Simulation summary

Formula & Symmetry & System & Functional & Remark & Result \\
\hline
intermetallic BaSr$_{2}$Zn & #99 & - & r2SCAN meta-GGA & - & cell parameter a 4.101 Å; c-axis length 10.54 Å; mass density 3.539 g/cc; mean nearest-neighbour (NN) spacing 3.602 Å; minimum atomic pair distance r$_{min}$ 3.388 Å \\
intermetallic Nb$_{6}$Mo$_{5}$Al & #12 & titanium substitutional on niobium (Ti$_{Nb}$) (next to 2 Al, 6 Mo and 6 Nb), 1 of 12 replaced & SOGGA & - & electronic DOS in a window of about ±0.4 eV centered on the Fermi energy 0.671 states/eV per atom \\
intermetallic IrIn$_{3}$(100) slab & #62 & 11.2 Å thick layer & SG4 & - & vacuum work function 4.18 eV \\
intermetallic Ba$_{5}$Sr$_{4}$ & #139 & neutral antisite strontium on the barium sublattice (Sr$_{Ba}$) (next to 4 Ba and 4 Sr), 27-atom supercell & HSE06 hybrid DFT & - & electronic DOS in a window of about ±0.4 eV centered on the Fermi energy 1.247 states/eV per atom \\
In3AlP2As2 & Amm2 & - & HISS & - & calculated largest spacing between adjacent energy levels near the Fermi level 1.788 eV; calculated occupied-unoccupied gap 1.788 eV \\
LiNbO3-type ZnTiO3 & R3c & C substituting for Zn, 1 in 8 & N12 & doubtful: it includes the strain energy of another functional's geometry & substitutional energy 4.08 eV \\
intermetallic CuCo$_{3}$Al$_{2}$ & #123 & - & HSE12s & doubtful: the cell isn't fully relaxed & electronic DOS in a window of about ±0.4 eV centered on the Fermi energy 0.279 states/eV per atom; spin polarization near E$_{F}$ -23.98 %; maximum local spin moment 1.916 Bohr magnetons \\
SnSi$_{2}$N$_{4}$ & #9 & oxygen substitutional on nitrogen (O$_{N}$) (site 2 of 4), 1 of 16 replaced & GGA-PBEsol & - & calculated largest spacing between adjacent energy levels near the Fermi level 1.004 eV; calculated occupied-unoccupied gap 0.000 eV \\
intermetallic Cu$_{3}$NiAl$_{4}$ & #123 & - & r2SCAN meta-GGA & - & E$_{f}$ -0.33 eV per atom \\
cuprous telluride & #63 & 2D sheet, N = 2 layers & r2SCAN+D3(BJ) & - & mean nearest-neighbour (NN) spacing 2.531 Å; vertical distance between the top and bottom atoms 13.55 Å; average spacing between neighboring layers 8.095 Å \\
ZnWO4 & P2/c & Ga substituting for W, 25% Ga & DFT-LDA & - & total spin magnetic moment of the cell 3 Bohr magnetons; maximum local spin moment 0.734 Bohr magnetons \\
Ti$_{4}$ZnGeC$_{2}$ & #187 & fluorine substitutional on carbon (F$_{C}$), 1 of 8 replaced & optPBE-vdW & - & electronic DOS in a window of about ±0.4 eV centered on the Fermi energy 0.533 states/eV per atom \\
cesium copper tribromide(100) slab & #139 & 14.6 Å thick layer & HSE06 hybrid DFT & - & electron affinity 5.93 eV \\
Cu2ZnSiSe4 & Pmn21 & Cr substituting for Si, 1 in 4 & PET-OMat-S (machine-learned potential) & - & substitutional energy 0.57 eV \\
zirconium telluride (Zr$_{3}$Te) & #123 & - & GGA-PBEsol & - & C$_{13}$ 65.18 GPa; C$_{33}$ 183.9 GPa; C$_{44}$ 60.77 GPa; ν$_{H}$ 0.282; polycrystalline P-wave velocity 4.887 km s⁻¹; transverse wave speed c$_{T}$ in a polycrystalline solid 2.693 km s⁻¹ \\
intermetallic Ti$_{8}$Ta$_{6}$Al(0001) slab & #148 & 11.2 Å thick layer & SG4 & - & electronic DOS in a window of about ±0.2 eV centered on the Fermi energy 1.474 states/eV per atom \\
Be2Re & - & (10-10) film, about 11 Å thick, with Zn for the outermost Be & MS-PBEl & - & electronic DOS in a window of about ±0.2 eV centered on the Fermi energy 0.454 states/eV per atom \\
Cd3S2Se & Fdd2 & Cl substituting for Se, 1 in 4 & GGA-PBEsol & - & substitutional energy 0.38 eV \\
potassium gold chloride (K$_{5}$AuCl$_{4}$) & #12 & (010) surface plane, 6.7 Å thick layer & HSE06 hybrid DFT & - & calculated lowest direct bandgap 3.548 eV \\
beta-rubidium silanide(001) slab & - & 13.2 Å thick layer & GGA-PBEsol & - & VBM depth below vacuum 4.39 eV \\
In$_{2}$NP & #156 & sulfur substitutional on phosphorus (S$_{P}$) (site 1 of 2), 1 of 8 replaced & GGA-PBEsol & - & substitutional energy -1.00 eV \\
intermetallic NbW$_{3}$ & #225 & - & r2SCAN+SOC & - & volume per atom 16.3 Å³/atom \\
cadmium tin sulfide (CdSnS$_{2}$) & #186 & (11$\bar{2}$0) surface plane, 9.9 Å thick layer & HISS & - & VBM depth below vacuum 5.92 eV \\
intermetallic Pt$_{3}$Zn$_{2}$ & #166 & - & r2SCAN meta-GGA & - & volume per atom 14.6 Å³/atom \\